Calculated properties

reaction Mo(C2H5)F5* + H* → MoF5* + C2H6* on the Mo(110) surface / harmonic transition-state theory on optB88-vdW//rev-vdW-DF2 (remark: the same calculation in rev-vdW-DF2 missed its lab check on barriers; only an estimate, as no saddle converged; a reactant or product has no intact minimum) / base-10 logarithm of the per-site reverse rate constant in s⁻¹ at 300 °C and unit coverages -5.2
reaction TiBr4* + Si* → TiBr3* + SiBr* on Si-terminated C54-TiSi2(111) / harmonic transition-state theory on rev-vdW-DF2 (remark: this method missed its lab check on barriers; the barrier may be too low, as DFT didn't follow the whole path) / base-10 logarithm of the per-site reverse rate constant in s⁻¹ at 300 °C and unit coverages 7.3
bond scission of adsorbed CH3CHCH2 that gives CH2CHCH2* and H* on copper (111) / harmonic transition-state theory on RPBE//rev-vdW-DF2 / base-10 logarithm of the per-site reverse rate constant in s⁻¹ at 300 °C and unit coverages 7.2 / reactive sticking coefficient at 300 °C (log10) -17.0
RhH(PF3)3* → RhH(PF3)2* + PF3* on Rh(111) / harmonic transition-state theory on rev-vdW-DF2 (remark: this method missed its lab check on barriers; a bond is so stretched that an adsorbate may be little more than its pieces; a ligand is bound by another atom than usual; no saddle was found on the path) / base-10 logarithm of the per-site reverse rate constant in s⁻¹ at 300 °C and unit coverages 8.0
the reaction WCl4* → WCl3* + Cl* on Si-terminated tetragonal WSi2(112) / harmonic transition-state theory on optB88-vdW//rev-vdW-DF2 (remark: the same calculation in rev-vdW-DF2 missed its lab check on barriers; no saddle, as the path falls straight to the products; a reactant or product has no intact minimum) / base-10 logarithm of the per-site reverse rate constant in s⁻¹ at 300 °C and unit coverages -3.3
elementary step cyclo[CH(SiI3)CHCHCHCH]* → cyclo[CH(SiI2)CHCHCHCH]* + I* over Si-terminated MoSi2(112) (tetragonal phase) / harmonic transition-state theory on r2SCAN+rVV10//rev-vdW-DF2 (remark: the same calculation in rev-vdW-DF2 missed its lab check on barriers; the surface itself rearranges; the barrier may be too low, as DFT didn't follow the whole path) / base-10 logarithm of the per-site reverse rate constant in s⁻¹ at 300 °C and unit coverages -4.4
reaction Co(CO)* → Co* + CO* on Si-terminated CoSi2(111) precovered with 2.7 Co per nm², 1.12 nm² surface supercell / harmonic transition-state theory on optB88-vdW//rev-vdW-DF2 (remark: the same calculation in rev-vdW-DF2 missed its lab check on clean surfaces' barriers; the program warned about an electronic state; only an estimate, as no saddle converged) / base-10 logarithm of the per-site reverse rate constant in s⁻¹ at 300 °C and unit coverages 1.8
elementary step NH3(ads) + O(ads) → NH2(ads) + OH(ads) on the Si-terminated (10-12) surface of TaSi2 / harmonic transition-state theory on r2SCAN+rVV10//rev-vdW-DF2 (remark: the same calculation in rev-vdW-DF2 missed its lab check on barriers; the barrier may be too low, as DFT didn't follow the whole path) / base-10 logarithm of the per-site reverse rate constant in s⁻¹ at 300 °C and unit coverages 5.9
dissociation of Mo(HF)NF* into MoNF* and HF* on Mo/N-terminated β-Mo2N(001) / harmonic transition-state theory on RPBE//rev-vdW-DF2 (remark: a lower minimum than the products' lies just after the saddle; no saddle, as the path falls straight to the products) / base-10 logarithm of the per-site reverse rate constant in s⁻¹ at 300 °C and unit coverages 9.2
the reaction O3* → O2* + O* on Ru(0001) precovered with 5.9 O per nm², 1.02 nm² cell / harmonic transition-state theory on rev-vdW-DF2 (remark: this method missed its lab check on clean surfaces' barriers; no saddle, as the path falls straight to the products; may be too fast, as any rise to the separated fragments isn't counted; a reactant or product has no intact minimum) / base-10 logarithm of the per-site reverse rate constant in s⁻¹ at 300 °C and unit coverages -7.9
the reaction IrCl(CO)3* + AlI3* → Ir(CO)3* + AlClI3* on Al/Ir-terminated IrAl(110) / harmonic transition-state theory on r2SCAN+rVV10//rev-vdW-DF2 (remark: the same calculation in rev-vdW-DF2 missed its lab check on barriers; a bond is so stretched that an adsorbate may be little more than its pieces; the barrier may be far too high, as the path may not begin at the reactant's lowest pose; only an estimate, as no saddle converged) / base-10 logarithm of the per-site reverse rate constant in s⁻¹ at 300 °C and unit coverages -2.9
the reaction Al(acac)I2* → AlI2* + acac* on Al-terminated θ-CuAl2(001), acac: acetylacetonate / harmonic transition-state theory on rev-vdW-DF2 (remark: this method missed its lab check on barriers; the surface itself rearranges; DFT didn't follow the whole path) / base-10 logarithm of the per-site reverse rate constant in s⁻¹ at 300 °C and unit coverages 5.1
the reaction TiH(CH3)Cl2* + H* → Ti(CH3)Cl2* + H2* on Al-terminated Al3Ti(110) / harmonic transition-state theory on r2SCAN+rVV10//rev-vdW-DF2 (remark: the same calculation in rev-vdW-DF2 missed its lab check on barriers; may include the slab's own magnetism; the saddle is only one stage's, and another may be higher; DFT didn't follow the whole path) / base-10 logarithm of the per-site reverse rate constant in s⁻¹ at 300 °C and unit coverages 6.3
SiClCH2CHCH2* dissociation into CH2CHCH2* and SiCl* on the Ni/Si-terminated NiSi(111) surface / harmonic transition-state theory on optB88-vdW//rev-vdW-DF2 (remark: the same calculation in rev-vdW-DF2 missed its lab check on barriers) / base-10 logarithm of the per-site reverse rate constant in s⁻¹ at 300 °C and unit coverages -0.3
CH3C* → CH3* + C* on Co/Si-terminated CoSi(100) / harmonic transition-state theory on r2SCAN+rVV10//rev-vdW-DF2 (remark: the same calculation in rev-vdW-DF2 missed its lab check on barriers; the surface itself rearranges; the slab's lower magnetic state isn't used) / base-10 logarithm of the per-site reverse rate constant in s⁻¹ at 300 °C and unit coverages 2.6
NiCl2* + Al* → AlCl* + NiCl* on the Al/Ni-terminated NiAl(110) surface / harmonic transition-state theory on RPBE//rev-vdW-DF2 (remark: a lower minimum than the products' lies just after the saddle) / base-10 logarithm of the per-site reverse rate constant in s⁻¹ at 300 °C and unit coverages 1.0
surface reaction AlH(CH3)2* + TiF4* → AlH(CH3)2F* + TiF3* on the Al-terminated γ-TiAl(110) surface / harmonic transition-state theory on RPBE//rev-vdW-DF2 (remark: may include the slab's own magnetism) / base-10 logarithm of the per-site reverse rate constant in s⁻¹ at 300 °C and unit coverages 8.2
dissociation of adsorbed Nb(CH3) into adsorbed Nb and adsorbed CH3 on the Si-terminated NbSi2(10-12) surface / harmonic transition-state theory on rev-vdW-DF2 (remark: this method missed its lab check on barriers; the surface itself rearranges; the saddle has no imaginary mode on a rigid slab; an earlier saddle may be higher; the saddle is mainly another motion than the bond's breaking) / base-10 logarithm of the per-site reverse rate constant in s⁻¹ at 300 °C and unit coverages 7.4